DFT results

Sr2CdCl4F2 (P-4m2, #115) by hybrid DFT (HSE06) → computed E_gap 4.75 eV
Cu2ZnGeO4 (Pmn21) by DD-r2SCANH with spin-orbit coupling → computed E_gap 1.53 eV
TiCuP (P4/nmm, #129) by DFT (r2SCAN) → E_form -0.81 eV per atom
Ca6BiAsN2 (Fm-3m) by DFT (r2SCAN) → electronic dielectric constant 8.65, lowest optical phonon frequency ω_opt(Γ) 26 cm-1, maximum phonon frequency ω_max at Γ (with NAC) 443 cm-1, average frequency ω_avg of the polar lattice vibrations 104 cm-1
LaYO2I2 (P4mm, #99) by r2SCAN+rVV10 → density 5.69 g cm⁻³, formation energy ΔEcp relative to the most competing phases 21 meV/atom, E_coh per atom 5.92 eV per atom
Li3PH(BH4) (P1, #1) by r2SCAN+rVV10 → mean refractive index change per unit pressure 20.61 10⁻³ per GPa, maximum stress-optic coefficient 13.79 per TPa, maximum acousto-optic figure of merit M2 for longitudinal waves 12.2 10⁻¹⁵ s³/kg, largest Brillouin scattering figure of merit n⁷p²/ρv 471 10⁻⁹ m² s/kg
alpha-germanium(II) sulfide by DFT (PBEsol) → E_form -0.31 eV per atom; vs lab value: formation enthalpy = -69 kJ/mol (298 K)
barium zinc oxysulfide (Cmcm, #63) by r2SCAN+rVV10 → wavenumber of the softest optical phonon 74 cm-1, maximum phonon frequency ω_max at Γ (with NAC) 641 cm-1, total hyperbolic bandwidth 302 cm-1
BaCuBiAs (I4/mmm, #139) by r2SCAN+rVV10 → E_form -0.66 eV per atom
CaLaInBr6 (P-6, #174) by DFT (r2SCAN) → mean atomic volume 29.9 Å3/atom
K2BaPb (Pmmn, #59) by HSE06 with spin-orbit coupling → energy gap Eg from HSE06 with spin-orbit interaction 0.00 eV, E_inv (HSE06, negative for inverted bands) 0.01 eV, HSE06 topological band gap 0.00 eV
TlErP2Se6 (P21, #4) by r2SCAN+rVV10 → largest squared coupling factor of the longitudinal thickness mode 0.5 %, maximum longitudinal piezoelectric strain coefficient 4.1 pC/N, maximum longitudinal piezoelectric stress coefficient 0.17 C/m2, largest thin-film transverse piezoelectric coefficient e31,f 0.12 C/m2, maximum longitudinal piezoelectric voltage coefficient 38.2 mV m/N, largest ratio of the squared effective piezoelectric coefficient e31,f to the absolute permittivity 0.1 GPa